Calculated properties

Formula & Case & Theory & Zero-point energy E$_{ZP}$ [eV] \\
\hline
gaseous Ti(NH2)2(NMe2)2⁻ & doublet, anion of: diamidobis(dimethylamido)titanium & ωB97X-D3(BJ) & 5.698 \\